Calculated properties

With DFT (r2SCAN), we obtain for a (110) slab of CoPt2 in I4_1/amd (5.4 Å film) an electronic density of states near the Fermi level (within about 0.2 eV) of 0.907 states/eV per atom, a spin polarization near the Fermi level of -36.02 % and a largest single-site spin moment (m_max) of 2.338 μB.
With hybrid DFT (HSE06), we obtain for a (010) slab of NbPtGe in Pnma (7.9 Å film) an electronic density of states near the Fermi level (within about 0.2 eV) of 0.563 states/eV per atom.